crystal	symmetry	method	result
tetragonal BaMn2(PO4)2	I4_1/acd	r2SCAN+U shifted to the HSE06 gap	n∞ 1.75; ε∞ 3.07; refractive index n (λ = 589 nm) 1.77; zero-frequency electronic birefringence Δn(0) 0.011; double refraction for 589 nm light 0.012; Abbe's number 60
monoclinic Li2Cu3(SeO3)2(SeO4)2	C2/c	r2SCAN shifted to the HSE06 gap	n∞ 1.81; ε∞ 3.27; refractive index n (λ = 589 nm) 1.84; zero-frequency electronic birefringence Δn(0) 0.139; double refraction for 589 nm light 0.157; Abbe's number 31
orthorhombic yttrium gold telluride YAuTe2	Ima2	r2SCAN+rVV10 shifted to the HSE06 gap	n∞ 4.53; ε∞ 20.5; refractive index n (λ = 589 nm) 3.49; zero-frequency electronic birefringence Δn(0) 1.569; double refraction for 589 nm light 1.449; E_onset (direct absorption, α = 1/μm) 0.90 eV
orthorhombic magnesium cobalt vanadium oxide Mg14CoVO16	Pmmm	r2SCAN+U shifted to the HSE06 gap	n∞ 1.76; ε∞ 3.08; refractive index n (λ = 589 nm) 1.82; zero-frequency electronic birefringence Δn(0) 0.058; double refraction for 589 nm light 0.183; E_onset (direct absorption, α = 1/μm) 2.47 eV
monoclinic yttrium osmium chloride Y4OsCl4	C2/c	r2SCAN+rVV10 shifted to the HSE06 gap	n∞ 2.85; ε∞ 8.13; refractive index n (λ = 589 nm) 3.53; zero-frequency electronic birefringence Δn(0) 0.128; double refraction for 589 nm light 0.883; E_onset (direct absorption, α = 1/μm) 1.52 eV
orthorhombic ClF3	Pnma	r2SCAN+rVV10 shifted to the HSE06 gap	n∞ 1.65; ε∞ 2.72; refractive index n (λ = 589 nm) 1.67; zero-frequency electronic birefringence Δn(0) 0.446; double refraction for 589 nm light 0.471; Abbe's number 38
orthorhombic barium gold tin sulfide BaAu2SnS4	I222	r2SCAN+rVV10 shifted to the HSE06 gap	n∞ 2.55; ε∞ 6.49; refractive index n (λ = 589 nm) 2.78; zero-frequency electronic birefringence Δn(0) 0.183; double refraction for 589 nm light 0.205; E_onset (direct absorption, α = 1/μm) 2.67 eV
monoclinic C11H11ClO3	P2_1	r2SCAN+rVV10 shifted to the HSE06 gap	n∞ 1.86; ε∞ 3.47; refractive index n (λ = 589 nm) 2.03; zero-frequency electronic birefringence Δn(0) 0.653; double refraction for 589 nm light 0.995; E_onset (direct absorption, α = 1/μm) 3.15 eV
tetragonal cobalt manganese oxide CoMn2O4	P4_1	r2SCAN+U shifted to the HSE06 gap	n∞ 2.52; ε∞ 6.33; refractive index n (λ = 589 nm) 3.23; zero-frequency electronic birefringence Δn(0) 0.056; double refraction for 589 nm light 0.016; E_onset (direct absorption, α = 1/μm) 1.89 eV
LiEu(SO4)2	P-4n2	r2SCAN shifted to the HSE06 gap	n∞ 1.63; ε∞ 2.66; refractive index n (λ = 589 nm) 1.70; zero-frequency electronic birefringence Δn(0) 0.082; double refraction for 589 nm light 0.118; Abbe's number 7.5
Ca6CrN5	P63/mcm	r2SCAN shifted to the HSE06 gap	n∞ 2.30; ε∞ 5.31; refractive index n (λ = 589 nm) 2.62; zero-frequency electronic birefringence Δn(0) 0.110; double refraction for 589 nm light 0.275; E_onset (direct absorption, α = 1/μm) 2.02 eV
trigonal europium iridium hydride Eu3Ir2H12	P-3m1	r2SCAN shifted to the HSE06 gap	n∞ 2.35; ε∞ 5.53; refractive index n (λ = 589 nm) 2.79; zero-frequency electronic birefringence Δn(0) 0.040; double refraction for 589 nm light 0.241; E_onset (direct absorption, α = 1/μm) 1.90 eV